When Nb3Si2 in P4/mbm is calculated with SG4, the DOS near E_F (about ±0.4 eV) is 0.590 states/eV per atom. We ran revTPSS on Mo2TaB2 in P4/mbm and found that its DOS near E_F (about ±0.4 eV) is 0.458 states/eV per atom. When a substitutional I impurity at the Se site (next to 1 Pd and 3 Rh) in PdRh5Se8 in F222 (site fraction 1/16) is calculated with r²SCAN, the DOS near E_F (about ±0.4 eV) is 0.523 states/eV per atom. We ran optB88-vdW on D019 Ir3Mo and found that its DOS near E_F (about ±0.4 eV) is 0.654 states/eV per atom.